{"formula": "Al₃InAs₄", "sg": "P-43m, cubic", "case": "In-site Pd, ordered alloy", "xc": "DD-RSH-CAM", "nearest-neighbour Pd–As distance, charge state -3 [angstrom]": 2.44, "distance of the Pd atom from the lattice site, charge -3 [angstrom]": 0.01}
{"formula": "luzonite AlGa₃As₄", "sg": "P-43m, cubic", "case": "Ga-site Pd, ordered alloy", "xc": "r2SCAN", "remark": "this charge state isn't settled", "nearest-neighbour Pd–As distance, charge state 0 [angstrom]": 2.41, "distance of the Pd atom from the lattice site, charge 0 [angstrom]": 0.24, "nearest-neighbour Pd–As distance, charge state -1 [angstrom]": 2.44, "distance of the Pd atom from the lattice site, charge -1 [angstrom]": 0.16}
{"formula": "CuAu-ordered GaAlAs2", "sg": "P-4m2", "case": "Pd on Ga's site, an ordered alloy", "xc": "r2SCAN", "nearest-neighbour Pd–As distance, charge state -2 [angstrom]": 2.45, "distance of the Pd atom from the lattice site, charge -2 [angstrom]": 0.03}